CrMoW (11-20) in P3m1, no. 156 (8.6 Å film) was studied in PBEsol, where its density of states within about 0.2 eV of the Fermi energy equals 0.954 states/eV per atom.